When Gd1 In2 O4 (space group R-3m, No. 166) is calculated with DFT (r2SCAN) (remark: the magnetic order is undecided), the maximum local magnetic moment is 6.87 μ_B, the magnetisation μ0M is 0.00 T, the absolute spin polarisation at the Fermi level is 0.00 % and the FM stabilisation energy against the most favourable competing order is -4 meV per magnetic atom.
When TaMn2GeC2 (space group P63/mmc) is calculated with DFT (r2SCAN), the incompressibility is 134 GPa.
When Br3 Fe1 K1 (space group Pnma, No. 62) is calculated with r2SCAN+U+rVV10, the heat of formation is -1.32 eV per atom.
We ran DFT (r2SCAN) on HfMn3Rh4 (space group Im-3m) and found that its magnetization M is 1.70 μ_B/atom.
We ran PBEsol+DMFT at 600 K with a fixed double counting, paramagnetic on As2 Ba1 Fe1 Zn1 (space group P4/nmm, No. 129) (double counting: fixed, kelvin: 600) and found that its calculated paramagnetic-phase band gap from dynamical mean-field theory is 0.0 eV, its DMFT mass enhancement is 2.90, its DMFT electronic specific heat coefficient per formula unit is 15.8 mJ/(mol K²), its maximum persistent local magnetic moment along one axis in the paramagnetic state (DMFT) is 1.50 μ_B and its max. local √⟨m_z²⟩ (DMFT) is 2.27 μ_B.
When Co1 F12 O4 S2 Sb2 (space group P-1, No. 2) is calculated with r2SCAN+U+rVV10 (remark: the magnetic order is undecided), the magnetisation μ0M is 0.11 T and the FM stabilisation energy against the most favourable competing order is 0.0 meV per magnetic atom.
We ran DFT (r2SCAN) on Hg2 Te3 Tl2 (space group R-3m, No. 166) and found that its calculated electronic band gap is 0.00 eV.
When Co1 Fe1 Li1 Mg2 S5 (space group P1, No. 1) (temperature: 1200) is calculated with PET-OMat, by classical dynamics at 300 K, the linear CTE at 300 K (MD, universal potential) is 7.9 10⁻⁶/K.
When Ir2Zn3Sn2 (space group P63/mmc) is calculated with the learned potential PET-MAD, at its own relaxed structure and not DFT's, the volume V after geometry optimisation with a machine-learned force field is 17.67 Å³/atom, the formation energy from a machine learning potential at its own optimized geometries is -0.309 eV per atom and the energy relative to competing phases from a machine-learning potential at its own optimized geometries is -7 meV per atom.
We ran r2SCAN+rVV10 on MgSc2WTe6 (space group P1) and found that its V/N is 28.8 Å³/atom.
We ran DFT (r2SCAN) on Ba1 Gd1 Te2 (space group P6₃/mmc, No. 194) and found that its V/N is 36.1 Å³/atom.
We ran r2SCAN+rVV10 on Ac2 O2 Se1 (space group P6₃/mmc, No. 194) and found that its V/N is 23.0 Å³/atom.